DFT results

niobium nitride (Fm-3m, No. 225) (in shear on (111) along [-1-12], other stresses relaxed) was studied in r2SCAN (remark: in r2SCAN the structure is unstable, or nearly so, even before it's strained), where its relative change in shear-plane spacing at 35% shear strain equals 13.4 %.

Within r2SCAN, ruthenium monosilicide (Pm-3m, No. 221) (in shear on (112) along [-1-11], other stresses relaxed) (remark: past the first instability in r2SCAN) is found to have a relative change in shear-plane spacing at 17.5% shear strain of 0.5 %, a relative change in shear-plane spacing at 21% shear strain of 1.3 %, a relative change in shear-plane spacing at 24.5% shear strain of 2.1 % and a relative change in shear-plane spacing at 28% shear strain of 2.7 %.